DFT results

SiC [P63mc], substitutional N on the Si site at the C core of the basal 90° Shockley partial dislocation, 4H polytype, Burgers vector 1/3⟨1-100⟩, line along ⟨11-20⟩, glide plane (0001), core structure: glide set, with the single-period reconstruction, one defect per 12.3 Å of line / r²SCAN (remark: not checked against measurements) / Fermi level above the bulk VBM at which the defect at the core changes between charge states +1 and 0: 1.21 eV / Fermi level above the bulk VBM at which the defect at the core changes between charge states 0 and -1: 1.76 eV / ε(+1/0) − E_VBM in the bulk: 1.33 eV / ε(0/-1) − E_VBM in the bulk: 1.83 eV
Si [Fd-3m], Be on Si's site at the Frank partial of interstitial type, Burgers vector 1/3⟨111⟩, line along ⟨110⟩, fault plane (111), core structure: 5/7 ring, with every atom fourfold, one defect per 15.4 Å of line / r²SCAN (remark: not checked against measurements) / ε(0/-1) − E_VBM in the bulk: 0.10 eV / ε(-1/-2) − E_VBM in the bulk: 0.29 eV
GaAs [F-43m], Be_Ga at the As core of the vacancy-type Frank partial, Burgers vector b = 1/3⟨111⟩, dislocation line ∥ ⟨110⟩, stacking fault plane (111), most stable core found, defect spacing along the line 16.0 Å / r²SCAN (remark: not checked against measurements; includes the potential of a charged line, which depends on the cell) / Fermi level above the bulk VBM at which the defect at the core changes between charge states +1 and -1: 0.40 eV
AlN [P63mc], N_i at the mixed-type threading dislocation (b = a+c), b = 1/3⟨11-23⟩, line direction [0001], slip plane (1-100), lowest-energy core found, one defect every 10.0 Å along the line / r²SCAN (remark: not checked against measurements) / ε(0/-1) − E_VBM in the bulk: 2.13 eV / ε(-1/-3) − E_VBM in the bulk: 4.38 eV